DFT results

| Crystal | Space group | Case | Method | Remark | Result | experimental value |
|---|---|---|---|---|---|---|
| CsTlAg2Mn6Te8 | Pmc2_1, #26 | temperature: 300 | Boltzmann equation in r2SCAN+rVV10 | without scattering by spins | r²SCAN+rVV10 κl,avg at room temperature 0.33 W/mK; r2SCAN BTE phonon thermal conductivity κph in the direction of poorest heat conduction at room temperature 0.15 W/mK; max-to-min anisotropy ratio of the phonon thermal conductivity at room temperature from r²SCAN BTE calculations 2.95 | - |
| ZnCoS2 | P-4m2, #115 | temperature: 300 | Boltzmann equation in r2SCAN+rVV10 | without scattering by spins | r²SCAN+rVV10 κl,avg at room temperature 43.6 W/mK; r2SCAN BTE phonon thermal conductivity κph in the direction of poorest heat conduction at room temperature 40.22 W/mK; max-to-min anisotropy ratio of the phonon thermal conductivity at room temperature from r²SCAN BTE calculations 1.12 | - |
| zinc-blende magnesium telluride | - | temperature: 300 | Boltzmann equation in r2SCAN+rVV10 | - | r²SCAN+rVV10 κl,avg at room temperature 15.4 W/mK; r2SCAN BTE phonon thermal conductivity κph in the direction of poorest heat conduction at room temperature 15.37 W/mK; max-to-min anisotropy ratio of the phonon thermal conductivity at room temperature from r²SCAN BTE calculations 1.00; mean relative spectral width of the phonon modes at room temperature from Boltzmann transport theory at the r²SCAN level 0.82 %; fraction of the phonon thermal conductivity carried by interband tunneling at room temperature (r2SCAN BTE) 0.72 % | - |
| MgHgTe2 | I-42d, #122 | temperature: 300 | Boltzmann equation in r2SCAN+rVV10 | - | r²SCAN+rVV10 κl,avg at room temperature 0.70 W/mK; r2SCAN BTE phonon thermal conductivity κph in the direction of poorest heat conduction at room temperature 0.69 W/mK; max-to-min anisotropy ratio of the phonon thermal conductivity at room temperature from r²SCAN BTE calculations 1.05; mean relative spectral width of the phonon modes at room temperature from Boltzmann transport theory at the r²SCAN level 5.00 %; fraction of the phonon thermal conductivity carried by interband tunneling at room temperature (r2SCAN BTE) 12.00 % | - |
| LuZnHfN3 | R3m, #160 | temperature: 300 | Boltzmann equation in r2SCAN+rVV10 | - | r²SCAN+rVV10 κl,avg at room temperature 12.7 W/mK; r2SCAN BTE phonon thermal conductivity κph in the direction of poorest heat conduction at room temperature 9.33 W/mK; max-to-min anisotropy ratio of the phonon thermal conductivity at room temperature from r²SCAN BTE calculations 1.54; mean relative spectral width of the phonon modes at room temperature from Boltzmann transport theory at the r²SCAN level 1.80 %; fraction of the phonon thermal conductivity carried by interband tunneling at room temperature (r2SCAN BTE) 2.00 % | - |
| cubic boron arsenide | - | temperature: 300 | Boltzmann equation in r2SCAN+rVV10 | - | r²SCAN+rVV10 κl,avg at room temperature 1424.90 W/mK; r2SCAN BTE phonon thermal conductivity κph in the direction of poorest heat conduction at room temperature 1424.94 W/mK; max-to-min anisotropy ratio of the phonon thermal conductivity at room temperature from r²SCAN BTE calculations 1.00; mean relative spectral width of the phonon modes at room temperature from Boltzmann transport theory at the r²SCAN level 0.03 %; fraction of the phonon thermal conductivity carried by interband tunneling at room temperature (r2SCAN BTE) 0.04 % | thermal conductivity = 1160 W/(m K) (zincblende, single crystal, 298 K, natural boron, highest of many spots, time-domain thermoreflectance) |
| wurtzite beryllium telluride | - | temperature: 300 | Boltzmann equation in r2SCAN+rVV10 | - | r²SCAN+rVV10 κl,avg at room temperature 64.5 W/mK; r2SCAN BTE phonon thermal conductivity κph in the direction of poorest heat conduction at room temperature 61.53 W/mK; max-to-min anisotropy ratio of the phonon thermal conductivity at room temperature from r²SCAN BTE calculations 1.07; mean relative spectral width of the phonon modes at room temperature from Boltzmann transport theory at the r²SCAN level 0.22 %; fraction of the phonon thermal conductivity carried by interband tunneling at room temperature (r2SCAN BTE) 0.03 % | - |
| Cs5RbIn2Bi2As2 | C2/m, #12 | temperature: 300 | Boltzmann equation in r2SCAN+rVV10 | - | r²SCAN+rVV10 κl,avg at room temperature 0.26 W/mK; r2SCAN BTE phonon thermal conductivity κph in the direction of poorest heat conduction at room temperature 0.17 W/mK; max-to-min anisotropy ratio of the phonon thermal conductivity at room temperature from r²SCAN BTE calculations 2.31; mean relative spectral width of the phonon modes at room temperature from Boltzmann transport theory at the r²SCAN level 5.33 %; fraction of the phonon thermal conductivity carried by interband tunneling at room temperature (r2SCAN BTE) 37.76 % | - |
| W2AsTe4 | P-3m1, #164 | temperature: 300 | Boltzmann equation in r2SCAN+rVV10 | - | r²SCAN+rVV10 κl,avg at room temperature 20.0 W/mK; r2SCAN BTE phonon thermal conductivity κph in the direction of poorest heat conduction at room temperature 0.96 W/mK; max-to-min anisotropy ratio of the phonon thermal conductivity at room temperature from r²SCAN BTE calculations 30.82; mean relative spectral width of the phonon modes at room temperature from Boltzmann transport theory at the r²SCAN level 0.34 %; fraction of the phonon thermal conductivity carried by interband tunneling at room temperature (r2SCAN BTE) 0.28 % | - |
| Zn2SnP2Te | I-4m2, #119 | temperature: 300 | Boltzmann equation in r2SCAN+rVV10 | - | r²SCAN+rVV10 κl,avg at room temperature 18.6 W/mK; r2SCAN BTE phonon thermal conductivity κph in the direction of poorest heat conduction at room temperature 11.17 W/mK; max-to-min anisotropy ratio of the phonon thermal conductivity at room temperature from r²SCAN BTE calculations 2.00; mean relative spectral width of the phonon modes at room temperature from Boltzmann transport theory at the r²SCAN level 0.50 %; fraction of the phonon thermal conductivity carried by interband tunneling at room temperature (r2SCAN BTE) 0.00 % | - |
| K2ZnV2O7 | P-42_1m, #113 | temperature: 300 | Boltzmann equation in r2SCAN+rVV10 | - | r²SCAN+rVV10 κl,avg at room temperature 1.04 W/mK; r2SCAN BTE phonon thermal conductivity κph in the direction of poorest heat conduction at room temperature 0.67 W/mK; max-to-min anisotropy ratio of the phonon thermal conductivity at room temperature from r²SCAN BTE calculations 1.81; mean relative spectral width of the phonon modes at room temperature from Boltzmann transport theory at the r²SCAN level 5.87 %; fraction of the phonon thermal conductivity carried by interband tunneling at room temperature (r2SCAN BTE) 37.81 % | - |
| AgAuGa2Te4 | I-4, #82 | temperature: 300 | Boltzmann equation in r2SCAN+rVV10 | - | r²SCAN+rVV10 κl,avg at room temperature 0.55 W/mK; r2SCAN BTE phonon thermal conductivity κph in the direction of poorest heat conduction at room temperature 0.50 W/mK; max-to-min anisotropy ratio of the phonon thermal conductivity at room temperature from r²SCAN BTE calculations 1.17; mean relative spectral width of the phonon modes at room temperature from Boltzmann transport theory at the r²SCAN level 6.44 %; fraction of the phonon thermal conductivity carried by interband tunneling at room temperature (r2SCAN BTE) 18.34 % | - |
| W2MoS6 | P3m1 | temperature: 300 | Boltzmann equation in r2SCAN+rVV10 | - | r²SCAN+rVV10 κl,avg at room temperature 103.6 W/mK; mean relative spectral width of the phonon modes at room temperature from Boltzmann transport theory at the r²SCAN level 0.16 %; fraction of the phonon thermal conductivity carried by interband tunneling at room temperature (r2SCAN BTE) 0.05 % | - |
| Be5PoTe4 | I-4 | temperature: 300 | Boltzmann equation in r2SCAN+rVV10 | - | r²SCAN+rVV10 κl,avg at room temperature 33.7 W/mK; r2SCAN BTE phonon thermal conductivity κph in the direction of poorest heat conduction at room temperature 33.62 W/mK; max-to-min anisotropy ratio of the phonon thermal conductivity at room temperature from r²SCAN BTE calculations 1.01; mean relative spectral width of the phonon modes at room temperature from Boltzmann transport theory at the r²SCAN level 0.26 %; fraction of the phonon thermal conductivity carried by interband tunneling at room temperature (r2SCAN BTE) 0.27 % | - |
| yttrium oxyselenide | P6_3/mmc, #194 | temperature: 300 | Boltzmann equation in r2SCAN+rVV10 | - | r²SCAN+rVV10 κl,avg at room temperature 16.3 W/mK; r2SCAN BTE phonon thermal conductivity κph in the direction of poorest heat conduction at room temperature 13.07 W/mK; max-to-min anisotropy ratio of the phonon thermal conductivity at room temperature from r²SCAN BTE calculations 1.37; mean relative spectral width of the phonon modes at room temperature from Boltzmann transport theory at the r²SCAN level 0.98 %; fraction of the phonon thermal conductivity carried by interband tunneling at room temperature (r2SCAN BTE) 1.10 % | - |
| BeAlAsPo | R3m, #160 | temperature: 300 | Boltzmann equation in r2SCAN+rVV10 | - | r²SCAN+rVV10 κl,avg at room temperature 47.4 W/mK; r2SCAN BTE phonon thermal conductivity κph in the direction of poorest heat conduction at room temperature 35.28 W/mK; max-to-min anisotropy ratio of the phonon thermal conductivity at room temperature from r²SCAN BTE calculations 1.52; mean relative spectral width of the phonon modes at room temperature from Boltzmann transport theory at the r²SCAN level 0.30 %; fraction of the phonon thermal conductivity carried by interband tunneling at room temperature (r2SCAN BTE) 0.00 % | - |
| PtSiS | Pca2_1, #29 | temperature: 300 | Boltzmann equation in r2SCAN+rVV10 | - | r²SCAN+rVV10 κl,avg at room temperature 37.9 W/mK; r2SCAN BTE phonon thermal conductivity κph in the direction of poorest heat conduction at room temperature 29.28 W/mK; max-to-min anisotropy ratio of the phonon thermal conductivity at room temperature from r²SCAN BTE calculations 1.51; mean relative spectral width of the phonon modes at room temperature from Boltzmann transport theory at the r²SCAN level 0.20 %; fraction of the phonon thermal conductivity carried by interband tunneling at room temperature (r2SCAN BTE) 0.00 % | - |
| WMoS4 | P-6m2, #187 | temperature: 300 | Boltzmann equation in r2SCAN+rVV10 | - | r²SCAN+rVV10 κl,avg at room temperature 95.1 W/mK; r2SCAN BTE phonon thermal conductivity κph in the direction of poorest heat conduction at room temperature 1.75 W/mK; max-to-min anisotropy ratio of the phonon thermal conductivity at room temperature from r²SCAN BTE calculations 81.05; mean relative spectral width of the phonon modes at room temperature from Boltzmann transport theory at the r²SCAN level 0.17 %; fraction of the phonon thermal conductivity carried by interband tunneling at room temperature (r2SCAN BTE) 0.04 % | - |
| ZnGa2SnAs4 | I-4, #82 | temperature: 300 | Boltzmann equation in r2SCAN+rVV10 | - | r²SCAN+rVV10 κl,avg at room temperature 22.5 W/mK; r2SCAN BTE phonon thermal conductivity κph in the direction of poorest heat conduction at room temperature 21.21 W/mK; max-to-min anisotropy ratio of the phonon thermal conductivity at room temperature from r²SCAN BTE calculations 1.09; mean relative spectral width of the phonon modes at room temperature from Boltzmann transport theory at the r²SCAN level 0.73 %; fraction of the phonon thermal conductivity carried by interband tunneling at room temperature (r2SCAN BTE) 0.63 % | - |
| InAl3As4 | P-43m, #215 | temperature: 300 | Boltzmann equation in r2SCAN+rVV10 | - | r²SCAN+rVV10 κl,avg at room temperature 30.4 W/mK; r2SCAN BTE phonon thermal conductivity κph in the direction of poorest heat conduction at room temperature 30.44 W/mK; max-to-min anisotropy ratio of the phonon thermal conductivity at room temperature from r²SCAN BTE calculations 1.00; mean relative spectral width of the phonon modes at room temperature from Boltzmann transport theory at the r²SCAN level 0.36 %; fraction of the phonon thermal conductivity carried by interband tunneling at room temperature (r2SCAN BTE) 0.69 % | - |
| Ba2SbBr | Fd-3m, #227 | temperature: 300 | Boltzmann equation in r2SCAN+rVV10 | - | r²SCAN+rVV10 κl,avg at room temperature 0.99 W/mK; r2SCAN BTE phonon thermal conductivity κph in the direction of poorest heat conduction at room temperature 0.99 W/mK; max-to-min anisotropy ratio of the phonon thermal conductivity at room temperature from r²SCAN BTE calculations 1.00; mean relative spectral width of the phonon modes at room temperature from Boltzmann transport theory at the r²SCAN level 3.00 %; fraction of the phonon thermal conductivity carried by interband tunneling at room temperature (r2SCAN BTE) 12.00 % | - |
| CsTl3Sn4S6 | P21 | temperature: 300 | Boltzmann equation in r2SCAN+rVV10 | - | r²SCAN+rVV10 κl,avg at room temperature 0.38 W/mK; r2SCAN BTE phonon thermal conductivity κph in the direction of poorest heat conduction at room temperature 0.28 W/mK; max-to-min anisotropy ratio of the phonon thermal conductivity at room temperature from r²SCAN BTE calculations 1.95; mean relative spectral width of the phonon modes at room temperature from Boltzmann transport theory at the r²SCAN level 6.86 %; fraction of the phonon thermal conductivity carried by interband tunneling at room temperature (r2SCAN BTE) 48.96 % | - |
| ZnBeSe2 | I-42d, #122 | temperature: 300 | Boltzmann equation in r2SCAN+rVV10 | - | r²SCAN+rVV10 κl,avg at room temperature 18.5 W/mK; r2SCAN BTE phonon thermal conductivity κph in the direction of poorest heat conduction at room temperature 18.14 W/mK; max-to-min anisotropy ratio of the phonon thermal conductivity at room temperature from r²SCAN BTE calculations 1.03; mean relative spectral width of the phonon modes at room temperature from Boltzmann transport theory at the r²SCAN level 0.51 %; fraction of the phonon thermal conductivity carried by interband tunneling at room temperature (r2SCAN BTE) 0.91 % | - |
| InGaN2 | I-42d, #122 | temperature: 300 | Boltzmann equation in r2SCAN+rVV10 | - | r²SCAN+rVV10 κl,avg at room temperature 64.5 W/mK; r2SCAN BTE phonon thermal conductivity κph in the direction of poorest heat conduction at room temperature 61.74 W/mK; max-to-min anisotropy ratio of the phonon thermal conductivity at room temperature from r²SCAN BTE calculations 1.07; mean relative spectral width of the phonon modes at room temperature from Boltzmann transport theory at the r²SCAN level 0.26 %; fraction of the phonon thermal conductivity carried by interband tunneling at room temperature (r2SCAN BTE) 0.48 % | - |